DFT results

compound	case	method	remark	length of the shortest adsorbate-to-surface C-Ti bond [Å]
CF adsorbed on TiN(111), with a full layer of NH in the places of the next N	coverage 1.08 per nm², intact	vdW-DF2	an idealized termination; at best metastable, as a reacted form is lower in r2SCAN+rVV10; a bond of the surface opens	2.17